According to HSE06 on r2SCAN+rVV10 geometries, a free-standing (001) film of 6 cation layers cut from polar orthorhombic (Pca21) HfO2 (polar axis c, with 1 H2O taken up on each face per 26 Å² cell, faces named by its polarization as cut) (remark: the same calculation in r2SCAN+rVV10 missed its lab check; the film left that phase as it relaxed, and what it became depends on the search; rough, as the bare film leaves this phase) has an energy of adsorption on the initially bare film, per H2O (negative when energetically favoured) of -1.583 eV. According to r2SCAN on r2SCAN+rVV10 geometries, an isolated slab with 4 metal-atom layers built from bulk ferroelectric Pca21 Hf0.5Zr0.5O2 in the (011) orientation (polar direction c, Hf/Zr/Hf/Zr plane sequence, per 37 Å² cell the positive face gains 1 F⁻ and the negative face has as many O replaced with F) (remark: not checked against measurements; the bare film is only metastable) has a per-pair energy of placing charges on the bare film's surfaces by reaction with HF and elimination of H2O (negative means energetically favourable) of -4.290 eV. At the one-shot HSE06 on r2SCAN+rVV10 orbitals and geometries level, an isolated slab with 6 metal-atom layers built from bulk antipolar Pbca ZrO2 in the (100) orientation (indexing cell 10.1 Å × 5.3 Å × 5.1 Å, HF uptake of 1 per 27 Å² per side) (remark: not checked against measurements; the bare film is only metastable) shows an energy of adsorption on the initially bare film, per HF (negative when energetically favoured) of -2.167 eV.